Simulation summary

Co4CdIn3 (P4/mmm) was studied in hybrid DFT (HSE06), where its bulk modulus equals 145 GPa.

tetragonal intermetallic FePb4 (No. 124) (keeping the FeSn4 lattice) was studied in PET-OMat-S (machine-learned potential) (remark: doubtful: it relaxed to a cell whose proportions differ from the given one's by over 8%), where its bulk modulus equals 78 GPa.

tetragonal intermetallic Ti5WFe4 (No. 123) (at 4 GPa) was studied in MACE-MPA-0 (machine-learned potential), where its bulk modulus equals 205 GPa.

Hf4Mn2Fe3Co3 (R-3m) was studied in DFT-PBEsol, where its bulk modulus equals 188 GPa.